DFT results

HSE gives a S dopant on an O site next to a Fe dopant on a Ga site in β-Ga2O3 in C2/m (charge 0, spin 5/2, on the O site with 3 Ga at a mean 1.91 Å and the Ga site with 6 O at a mean 2.00 Å, about C1 symmetry, nucleus: O with 2 Ga at 1.83 to 1.93 Å and 1 Fe at 1.97 Å, 1.97 Å from the atom with the most spin) a ¹⁷O HFC principal value Aii (lowest in magnitude) of -11.0 MHz, an intermediate-magnitude principal value of the ¹⁷O hyperfine tensor of -13.6 MHz, a largest-magnitude principal value of the ¹⁷O hyperfine tensor of -20.5 MHz and a core spin-polarisation contribution to A_iso(¹⁷O) of 3.54 MHz.
HSE gives Mg on Al's site in θ-Al2O3 in C2/m (charge +1, spin 1, on the Al site with 6 O at a mean 1.93 Å, about Cs symmetry, nucleus: O with 3 Al at 1.76 to 1.90 Å, 2.95 Å from the atom with the most spin, mean of 2 alike) a ¹⁷O HFC principal value Aii (lowest in magnitude) of 0.21 MHz, an intermediate-magnitude principal value of the ¹⁷O hyperfine tensor of 0.31 MHz, a largest-magnitude principal value of the ¹⁷O hyperfine tensor of -9.63 MHz and a core spin-polarisation contribution to A_iso(¹⁷O) of 2.64 MHz.
HSE predicts that a W dopant on a Hf site next to a S dopant on an O site in monoclinic HfO2 in P2_1/c (charge 0, spin 1, on the O site with 3 Hf at a mean 2.08 Å, about C1 symmetry, nucleus: O with 1 W at 2.10 Å and 3 Hf at 2.13 to 2.25 Å, 2.1 Å from the atom with the most spin) has a ¹⁷O HFC principal value Aii (lowest in magnitude) of -1.19 MHz, an intermediate-magnitude principal value of the ¹⁷O hyperfine tensor of 3.11 MHz, a largest-magnitude principal value of the ¹⁷O hyperfine tensor of -7.10 MHz and a core spin-polarisation contribution to A_iso(¹⁷O) of 2.35 MHz.
HSE predicts that a Sc dopant on a Hf site next to a F dopant on an O site in ordered Hf0.5Zr0.5O2 in Pc (polar orthorhombic phase, Hf and Zr in alternate (001) planes, charge -1, spin 1/2, on the O site with 2 Hf and 1 Zr at a mean 2.11 Å, about C1 symmetry, nucleus: O with 2 Hf at 2.13 to 2.27 Å and 2 Zr at 2.14 to 2.17 Å, 2.17 Å from the atom with the most spin) has a ¹⁷O HFC principal value Aii (lowest in magnitude) of -0.42 MHz, an intermediate-magnitude principal value of the ¹⁷O hyperfine tensor of -1.24 MHz, a largest-magnitude principal value of the ¹⁷O hyperfine tensor of -17.0 MHz and a core spin-polarisation contribution to A_iso(¹⁷O) of 3.06 MHz.
HSE gives a vacancy on the O sublattice next to a N dopant on an O site in C-type Y2O3 (charge +2, spin 1/2, about C1 symmetry, nucleus: O with 4 Y at 2.16 to 2.35 Å, 3.13 Å from the atom with the most spin) a ¹⁷O HFC principal value Aii (lowest in magnitude) of 0.18 MHz, an intermediate-magnitude principal value of the ¹⁷O hyperfine tensor of 0.36 MHz, a largest-magnitude principal value of the ¹⁷O hyperfine tensor of -4.91 MHz and a core spin-polarisation contribution to A_iso(¹⁷O) of 1.20 MHz.
HSE predicts that a vacancy on the Ge sublattice next to a Hf dopant on a Ge site in α-quartz GeO2 (charge -1, spin 1/2, about C1 symmetry, nucleus: O with 1 O at 1.31 Å and 1 Ge at 1.85 Å, 1.31 Å from the atom with the most spin) has a ¹⁷O HFC principal value Aii (lowest in magnitude) of 22.9 MHz, an intermediate-magnitude principal value of the ¹⁷O hyperfine tensor of 29.7 MHz, a largest-magnitude principal value of the ¹⁷O hyperfine tensor of -144 MHz and a core spin-polarisation contribution to A_iso(¹⁷O) of 45.8 MHz.